| crystal | symmetry | system | theory | remark | result |
|---|---|---|---|---|---|
| In$_5$AlAs$_2$Sb$_4$ | Pmm2, No. 25 | - | DFT-HSE06 | - | density of states N(E) averaged over approximately E$_F$ ± 0.4 eV 0.350 states/eV per atom |
| NiAg$_5$Cu$_6$Sn$_4$ | Pm, No. 6 | neutral tin-site vacancy (VSn) (next to 8 Ag and 4 Cu), 32-site supercell | DFT (LDA) | - | density of states N(E) averaged over approximately E$_F$ ± 0.4 eV 0.345 states/eV per atom |
| delta-Pd2Al3 | P-3m1 | Ge substituting for Pd, 5.56% Ge | DFT-HSE06 | - | density of states N(E) averaged over approximately E$_F$ ± 0.4 eV 0.179 states/eV per atom |
| CoPd$_2$Al$_3$ | P4/mmm, No. 123 | - | DFT-HSE06 | doubtful: it relaxed to a cell whose proportions differ from the given one's by over 8% | density of states N(E) averaged over approximately E$_F$ ± 0.4 eV 0.230 states/eV per atom; spin polarisation near the Fermi level -12.44 %; largest atomic spin magnetic moment 1.556 μ_B |
| Mg$_{15}$Co | P$\bar{6}$m2, No. 187 | lithium-on-magnesium substitution (LiMg) (site 5 of 5), 1/45 substitution | DFT-PBEsol | - | density of states N(E) averaged over approximately E$_F$ ± 0.4 eV 0.525 states/eV per atom; spin polarisation near the Fermi level -25.23 %; largest atomic spin magnetic moment 1.063 μ_B |
| anti-CdI2-type dititanium oxide | - | - | PBEsol+SOC | - | density of states N(E) averaged over approximately E$_F$ ± 0.4 eV 0.431 states/eV per atom |
| TiIrPt2 | P4/mmm | - | TM | - | density of states N(E) averaged over approximately E$_F$ ± 0.4 eV 0.509 states/eV per atom |
| Ba$_2$MgRuO$_6$ | Fm$\bar{3}$m, No. 225 | iron-on-magnesium substitution (FeMg), 1/4 substitution | r2SCAN+rVV10 | not the ground state | density of states N(E) averaged over approximately E$_F$ ± 0.4 eV 0.315 states/eV per atom; spin polarisation near the Fermi level 93.82 %; total magnetization of the cell 14 μ_B; largest atomic spin magnetic moment 3.985 μ_B |
| PuCo$_2$ | Fd$\bar{3}$m, No. 227 | palladium-on-cobalt substitution (PdCo), 1/16 substitution | DFT-PBEsol | doubtful | density of states N(E) averaged over approximately E$_F$ ± 0.4 eV 2.264 states/eV per atom; spin polarisation near the Fermi level 74.53 %; total magnetization of the cell 26.44 μ_B; largest atomic spin magnetic moment 4.524 μ_B |
| Ge$_5$Si$_4$C | Cm, No. 8 | neutral silicon interstitial (Si$_\text{i}$), 30-site supercell | DFT-r2SCAN | - | density of states N(E) averaged over approximately E$_F$ ± 0.4 eV 0.110 states/eV per atom |
| NbMo$_3$Fe$_8$ | P3m1, No. 156 | nickel-on-iron substitution (NiFe) (site 4 of 4), 1/24 substitution | optPBE-vdW | doubtful: the cells may be in different spin or electronic states, so their differences needn't come from the stated change | density of states N(E) averaged over approximately E$_F$ ± 0.4 eV 1.310 states/eV per atom; spin polarisation near the Fermi level 4.45 %; total magnetization of the cell 13.69 μ_B; largest atomic spin magnetic moment 1.070 μ_B |
| Co$_2$Al$_5$ | P6$_3$/mmc, No. 194 | mercury-on-aluminum substitution (HgAl) (next to 6 Al and 6 Co), 1/20 substitution | r2SCAN+rVV10 | - | density of states N(E) averaged over approximately E$_F$ ± 0.4 eV 0.330 states/eV per atom |